Calculated properties

SnO in #29, pressure: 4 GPa
functional: TASK
remark: doubtful: the cell's symmetry or starting geometry may have kept it from a lower structure
calculated Eg: 2.18 eV
experiment: SnO (P4/nmm) at ambient pressure: band gap = 0.7 eV

NbCa₂N₃ in #15
functional: r2SCAN+D3(BJ)-ATM
electron effective mass m*: 0.53 m_0

2H-WSe₂, +2.4% shear deformation between [112̄0] and [11̄00]
functional: HSE06+D3
calculated Eg: 1.52 eV
experiment: unstrained WSe2 (2H, P63/mmc): band gap = 1.2 eV (bulk, indirect)

MnNi in #166
functional: r2SCAN
average DOS within approximately ±0.2 eV of the Fermi level: 1.198 states/eV per atom
Fermi velocity averaged over the Fermi surface: 2.150 10⁵ m/s
degree of spin polarisation around EF: -49.13 %
maximum site-projected spin moment: 3.415 Bohr magnetons

HfSnSi₂O₈ in #35
functional: PBEsol
harmonic mean of the directional hole effective masses: 1.796 m_0
Voigt–Reuss–Hill shear modulus: 130.8 GPa
modulus of elasticity (Hill average): 330.7 GPa
νH: 0.264
longitudinal sound velocity vl (polycrystalline): 7.819 km s⁻¹

Al₃WTi₂ in #166
functional: r2SCAN
mass density: 6.170 g/cm^3
mean nearest-neighbour (NN) spacing: 2.710 angstrom
unit-cell edge length a: 5.118 angstrom
cell length c: 12.83 angstrom
Ti-site bond length averaged over the 16 nearest neighbours: 3.059 angstrom

B₂CS in #122
functional: PBEsol
c13: 107.8 GPa
c33: 477.8 GPa
c44: 250.2 GPa
νH: 0.130
longitudinal sound velocity vl (polycrystalline): 12.80 km s⁻¹
polycrystalline transverse sound velocity: 8.353 km s⁻¹

NiIrZrMg in #216
functional: PBEsol
remark: without LO-TO splitting
top zone-centre optical mode: 303 cm-1

SrRbCO₃F in #187
functional: SevenNet-l3i5 (machine-learned potential)
formation energy from the elements: -2.46 eV/atom

Sn₂Ni in #58
functional: r2SCAN
remark: without LO-TO splitting
top zone-centre optical mode: 237 cm-1

CuPt₄Ta₃ in #47
functional: r2SCAN
average DOS within approximately ±0.2 eV of the Fermi level: 0.547 states/eV per atom

WSe3 in P21/c
functional: PBEsol
formation energy from the elements: -0.13 eV/atom